DFT results

Compound	Symmetry	Case	Method	Result
Sn5Si2C	Cmm2	-	r2SCAN	density of electronic states g(E) within roughly 0.2 eV on either side of the Fermi level 0.331 states/eV per atom
SrLiZn	P4/nmm	on the lattice of SrMgZn	HSE06	density of electronic states g(E) within roughly 0.2 eV on either side of the Fermi level 0.697 states/eV per atom
Hf2NbS3Te3	P3m1	-	LDA	density of electronic states g(E) within roughly 0.2 eV on either side of the Fermi level 0.542 states/eV per atom
VRh	Cmmm	+4.5% biaxial strain in the (100) plane	PBEsol	density of electronic states g(E) within roughly 0.2 eV on either side of the Fermi level 0.821 states/eV per atom; average electron speed at the Fermi level 2.378 10⁵ m/s; strain-induced change in total energy 51.42 meV/atom; mean biaxial stress (tension positive) 13.61 GPa